Computed values

amorphous InGaZnO4 of low density (4.75 g/cm³), O atom (neighbours Zn at 1.85 Å (which has 3 O), Zn at 1.93 Å (4 O), In at 2.04 Å (4 O); 2.91 Å from the defect) at an O vacancy (charge 0; the missing O was bonded to 1 In and 1 Ga; nearest metals In at 1.6 Å, Ga at 1.6 Å, In at 3.2 Å, Zn at 3.6 Å and Ga at 3.8 Å) / r2SCAN meta-GGA (remark: such values missed their lab check; a learned potential made the glass) / ¹⁷O quadrupole coupling constant (C_Q): 5.26 MHz / EFG asymmetry parameter η: 0.32
amorphous indium gallium zinc oxide with an atomic ratio of In:Ga:Zn = 1:3:6, O atom (bonded to 1 In and 3 Zn; 3.81 Å from the defect) at an O vacancy holding two H (charge +2; as one H on metal and a hydroxyl; the missing O was bonded to 1 In, 1 Ga and 2 Zn; nearest metals Ga at 1.9 Å, Zn at 2.0 Å, Zn at 2.2 Å, In at 3.1 Å and Ga at 3.5 Å) / r2SCAN meta-GGA (remark: such values missed their lab check; a learned potential made the glass) / ¹⁷O quadrupole coupling constant (C_Q): -2.52 MHz / EFG asymmetry parameter η: 0.40
amorphous In-Ga-Zn oxide (In:Ga:Zn = 5:1:6), O atom (bonded to 3 In and 1 Zn at 2.01 to 2.32 Å), defect-free, quenched sample 4 / r2SCAN meta-GGA (remark: such values missed their lab check; a learned potential made the glass) / ¹⁷O quadrupole coupling constant (C_Q): 3.81 MHz / EFG asymmetry parameter η: 0.52
amorphous In-Ga-Zn oxide (In:Ga:Zn = 2:1:2), O atom (bonded to 2 In and 1 Zn at 2.06 to 2.12 Å), defect-free, quenched sample 1 / r2SCAN meta-GGA (remark: such values missed their lab check; a learned potential made the glass) / ¹⁷O quadrupole coupling constant (C_Q): -3.00 MHz / EFG asymmetry parameter η: 0.39
amorphous In-Zn oxide (In:Zn = 1:1), O atom (bonded to 2 In and 2 Zn; 2.48 Å from the defect) at interstitial H (charge -1; as a hydroxyl; nearest metals Zn at 2.4 Å, Zn at 2.5 Å, In at 2.5 Å, In at 2.6 Å and In at 2.7 Å) / r2SCAN meta-GGA (remark: such values missed their lab check; a learned potential made the glass; it may ionize in a larger cell; metals trap two of the electrons, and in HSE06 such forms are almost never as stable as charge +1; includes a lasting rearrangement of the glass) / ¹⁷O quadrupole coupling constant (C_Q): 1.98 MHz / EFG asymmetry parameter η: 0.49
amorphous indium gallium zinc oxide with an atomic ratio of In:Ga:Zn = 5:1:3, O atom (bonded to 3 In; 3.31 Å from the defect) at an O vacancy holding one H (charge +1; as H on metal; the missing O was bonded to 3 In and 1 Zn; nearest metals In at 2.0 Å, In at 2.4 Å, In at 2.5 Å, Zn at 2.9 Å and In at 3.4 Å) / LAK on r2SCAN geometries (remark: such values missed their lab check; a learned potential made the glass; the structure isn't a minimum in HSE06) / ¹⁷O quadrupole coupling constant (C_Q): 5.88 MHz
amorphous indium gallium zinc oxide with an atomic ratio of In:Ga:Zn = 2:2:1, O atom (bonded to 1 In, 1 Ga and 2 Zn; 3.74 Å from the defect) at interstitial H (charge -1; as a hydroxyl; nearest metals Ga at 2.4 Å, In at 2.4 Å, Zn at 2.5 Å, Zn at 2.7 Å and In at 3.1 Å) / r2SCAN meta-GGA (remark: such values missed their lab check; a learned potential made the glass; metals trap two of the electrons, and in HSE06 such forms are almost never as stable as charge +1; includes a lasting rearrangement of the glass) / ¹⁷O quadrupole coupling constant (C_Q): -3.51 MHz / EFG asymmetry parameter η: 0.76
amorphous indium gallium zinc oxide with an atomic ratio of In:Ga:Zn = 1:1:2, O atom (bonded to 1 In, 1 Ga and 1 Zn; 3.12 Å from the defect) at interstitial H (charge +1; as a hydroxyl; nearest metals Zn at 2.3 Å, Ga at 2.4 Å, Ga at 2.7 Å, Zn at 2.9 Å and Zn at 3.1 Å) / HSE06 on r2SCAN geometries (remark: such values missed their lab check; a learned potential made the glass; includes a lasting rearrangement of the glass) / ¹⁷O quadrupole coupling constant (C_Q): 4.35 MHz
amorphous In2O3, O atom (bonded to 4 In; 3.59 Å from the defect) at interstitial H (charge +1; as a hydroxyl; nearest metals In at 2.9 Å, In at 2.9 Å, In at 2.9 Å, In at 3.1 Å and In at 3.1 Å) / HSE06 on r2SCAN geometries (remark: such values missed their lab check; a learned potential made the glass) / ¹⁷O quadrupole coupling constant (C_Q): 2.12 MHz
amorphous indium gallium zinc oxide with an atomic ratio of In:Ga:Zn = 1:2:1, O atom (bonded to 2 In and 1 Zn; 3.51 Å from the defect) at interstitial H (charge +1; as a hydroxyl; nearest metals Ga at 2.3 Å, Zn at 2.4 Å, Ga at 2.5 Å, Zn at 2.7 Å and Ga at 2.9 Å) / HSE06 on r2SCAN geometries (remark: such values missed their lab check; a learned potential made the glass) / ¹⁷O quadrupole coupling constant (C_Q): 3.42 MHz
amorphous indium gallium zinc oxide with an atomic ratio of In:Ga:Zn = 3:1:1, O atom (bonded to 2 In and 1 Zn; 2.84 Å from the defect) at interstitial H (charge +1; as a hydroxyl; nearest metals Ga at 2.4 Å, Zn at 2.7 Å, Zn at 2.8 Å, Zn at 2.9 Å and Ga at 3.0 Å) / LAK on r2SCAN geometries (remark: such values missed their lab check; a learned potential made the glass) / ¹⁷O quadrupole coupling constant (C_Q): 5.09 MHz
amorphous In-Ga-O with In:Ga = 1:1, O atom (bonded to 1 In and 2 Ga at 1.81 to 2.12 Å) (the higher in coupling of 2 such), defect-free, quenched sample 4 / HSE06 on r2SCAN geometries (remark: such values missed their lab check; a learned potential made the glass) / ¹⁷O quadrupole coupling constant (C_Q): 6.70 MHz
amorphous In-Ga-Zn oxide (In:Ga:Zn = 3:1:2), O atom (bonded to 3 In and 1 Zn; 3.99 Å from the defect) at an O vacancy (charge +2; the missing O was bonded to 2 In, 1 Ga and 1 Zn; nearest metals In at 2.1 Å, In at 2.3 Å, Ga at 2.4 Å, Zn at 2.9 Å and Ga at 3.3 Å) / LAK on r2SCAN geometries (remark: such values missed their lab check; a learned potential made the glass; includes a lasting rearrangement of the glass; the sign means little, as η is near 1) / ¹⁷O quadrupole coupling constant (C_Q): -2.07 MHz
amorphous In-Ga-Zn oxide (In:Ga:Zn = 2:1:1), O atom (bonded to 3 In and 1 Ga; to 2 In and 1 Ga without the defect; 3.04 Å from the defect) at an O vacancy holding one H (charge -1; as H on metal; the missing O was bonded to 3 In and 1 Zn; nearest metals Ga at 1.6 Å, In at 1.7 Å, In at 2.4 Å, Zn at 3.0 Å and In at 3.6 Å) / LAK on r2SCAN geometries (remark: such values missed their lab check; a learned potential made the glass; metals trap two of the electrons, and in HSE06 such forms are almost never as stable as charge +1) / ¹⁷O quadrupole coupling constant (C_Q): 3.79 MHz
amorphous indium gallium zinc oxide with an atomic ratio of In:Ga:Zn = 4:2:3, O atom (bonded to 2 In and 1 Ga at 1.87 to 2.32 Å), defect-free, quenched sample 1 / LAK on r2SCAN geometries (remark: such values missed their lab check; a learned potential made the glass) / ¹⁷O quadrupole coupling constant (C_Q): 4.71 MHz